Computed values

crystal & space group & system & method & result \\
\hline
Rh$_2$CuAl$_8$ & C2/m, monoclinic & (010)-oriented surface, 13.6 Å film & r2SCAN meta-GGA & work function 4.37 eV \\
AuCu$_5$Sn$_6$ & R$\bar{3}$, rhombohedral & (11$\bar{2}$0)-oriented surface, 3.6 Å film & DFT (PBEsol) & work function 4.37 eV \\
ZrTiCu & - & (110) film, about 9 Å thick & DFT (PBEsol) & density of states within about 0.2 eV of the Fermi level 1.346 states/eV per atom \\
purple plague & - & (311)-oriented film, about 13 Å thick, with Ga for the outermost Al & DFT (PBEsol) & mean distance to the nearest neighbour 2.571 Å; height between the outermost atoms 11.78 Å; distance from a replaced site to the nearest atom of the rest of the film 2.560 Å \\
RbCl2F & Cm & (010) surface, 6.9 Å film & HSE06 hybrid DFT & ionization potential 7.13 eV \\
Rb$_4$OBr$_2$ & I4/mmm, tetragonal & (001)-oriented surface, 8.5 Å film & HSE06 hybrid DFT & mean distance to the nearest neighbour 2.962 Å; distance between the film's outermost nuclei 5.263 Å; shortest distance between two atoms 2.631 Å \\
Ru3Pt & P63/mmc & Mn substituting for Ru, 16.7% Mn & PBEsol+DMFT & largest lasting moment of a d shell in the paramagnet 2.250 μB; largest instantaneous moment of a d shell 2.927 μB \\
Sn$_2$Ge$_2$STe$_3$ & R3m, rhombohedral & aluminum on the tin site (Al$_{\mathrm{Sn}}$) (3-fold site), 1 in 8 & PET-OMat-S (machine-learned potential) & substitution energy -0.23 eV \\